(10-10)-oriented hexagonal Mg3Y3Zn2Al surface (P-62m), 19.7-Å-thick slab / r2SCAN+SOC / DOS near EF (about ±0.2 eV) 0.706 states/eV per atom
monoclinic Ir2Sn3 (C2/c) / HSE12 / DOS near EF (about ±0.2 eV) 0.225 states/eV per atom
(110)-oriented tetragonal AgAl surface (P4/mmm), 10.1-Å-thick slab / r2SCAN (remark: doubtful) / DOS near EF (about ±0.2 eV) 0.361 states/eV per atom
monoclinic Pt2Ni3B2 (C2/m) / r2SCAN / DOS near EF (about ±0.2 eV) 0.452 states/eV per atom
monoclinic Sr2N2Cl (C2/c) / LDA / DOS near EF (about ±0.2 eV) 0.456 states/eV per atom
V3W3Cr2, slab cut parallel to the (010) plane, approximately 8 Å in thickness, {110}-oriented in the parent tetragonal frame, niobium in place of the outermost vanadium / HSE12s / DOS near EF (about ±0.2 eV) 0.613 states/eV per atom
orthorhombic CuGe2As3 (Imm2) / r2SCAN / DOS near EF (about ±0.2 eV) 0.090 states/eV per atom
ZrNb2N (P4/nmm), (100) surface, 4.9 Å film / r2SCAN / DOS near EF (about ±0.2 eV) 0.698 states/eV per atom
(10-10)-oriented trigonal BaSr surface (P-3m1), 14.7-Å-thick slab / r2SCAN / DOS near EF (about ±0.2 eV) 1.709 states/eV per atom
(11-20)-oriented hexagonal Co2PdNi surface (P-6m2), 3.8-Å-thick slab / vdW-DF2 / DOS near EF (about ±0.2 eV) 1.528 states/eV per atom / spin polarization ratio near the Fermi energy -76.98 % / maximum spin magnetic moment on a single atom 1.964 μ_B
(101)-oriented tetragonal AgAl3 surface (P4/nmm), 11.3-Å-thick slab / r2SCAN+SOC (remark: doubtful) / DOS near EF (about ±0.2 eV) 0.354 states/eV per atom
TiAl12 (Im-3), (001) surface, 11.4 Å film / r2SCAN / DOS near EF (about ±0.2 eV) 0.454 states/eV per atom
monoclinic HfNb2MoC4 (C2/m) / HSE12s / DOS near EF (about ±0.2 eV) 0.338 states/eV per atom
(110)-oriented cubic TaMn2Ge surface (Fm-3m), 8.3-Å-thick slab / r2SCAN+rVV10 / DOS near EF (about ±0.2 eV) 0.515 states/eV per atom / spin polarization ratio near the Fermi energy -3.17 % / maximum spin magnetic moment on a single atom 3.631 μ_B
Zr3NbBi (C2/m), (100) surface, 10.9 Å film / r2SCAN+SOC / DOS near EF (about ±0.2 eV) 0.999 states/eV per atom
Sc3AsTe (P21/m), (010) surface, 5.9 Å film / r2SCAN / DOS near EF (about ±0.2 eV) 0.968 states/eV per atom